First-principles data

| compound | symmetry | method | remark | result |
|---|---|---|---|---|
| HfVS2Se2 | C2/m | TM | doubtful: it includes the strain energy of another functional's geometry | energy of formation -1.15 eV per atom |
| ordered Na2PtSTe0.5Se0.5 | Cm | HSE06 | - | calculated smallest direct gap 2.316 eV; hole mass (harmonic mean over directions) 0.868 m_e |